| Crystal | Symmetry | System | Method | Result |
|---|---|---|---|---|
| BiAuBa2 | Fm-3m | - | r²SCAN+rVV10 | Pugh ratio (K/G) 2.02; longitudinal wave velocity 2.70 km s⁻¹; transverse elastic wave velocity v_t 1.48 km s⁻¹; mean sound velocity v_m 1.65 km s⁻¹; Debye temperature θ_D 149 K; minimum lattice contribution to the thermal conductivity 0.29 W m⁻¹ K⁻¹ |
| MoZnCu2La4O12 | C2/m | - | r²SCAN | electron effective mass m_n* (density of states) 16 m_0; effective density of states in the conduction band at 300 K 1.6e+21 cm^-3; separation between the lowest conduction band and the next one of the same spin 0.01 eV; effective mass of holes 10 m_0; valence-band density-of-states effective mass 9.5 m_0; hole effective density of states (Nv) at 300 K 7.3e+20 cm^-3 |
| Mg16ZrAl12 | R3m | - | r²SCAN | Drude plasma frequency 3.31 eV; square root of the mean-square Fermi velocity 4.73 ×10⁵ m/s; bulk resistivity × electron mean free path 23.9 ×10⁻¹⁶ Ω m²; minimum plasma frequency 3.17 eV; largest principal plasma frequency 3.38 eV; ρ_0λ along the best axis 22.6 ×10⁻¹⁶ Ω m² |
| Hf2Ni21B6 | Fm-3m | - | r²SCAN | PDOS(E_F) of hafnium 5d orbitals per eV per atom of Hf 0.38; PDOS(E_F) of nickel 3d orbitals per eV per atom of Ni 0.71; PDOS(E_F) of boron 2p orbitals per eV per atom of B 0.26 |
| BaAsF5 | Pbcm | - | r²SCAN | mean Ba Bader volume 23.7 Å3; mean As Bader volume 16.0 Å3; mean F Bader volume 15.4 Å3 |
| CuPdTaTi | P4mm | - | r²SCAN | per-atom electron population of the occupied Cu(3d) states 9.6; band center ε_3d − E_F of occupied Cu states -3.62 eV |
| RuP2O7 | P-1 | - | r²SCAN | net magnetic moment μ 0.00 μ_B/atom |
| IrInBa2O6 | C2/m | 193Ir Mössbauer effect | r²SCAN | mean IS (vs. metallic Ir) -0.16 mm/s |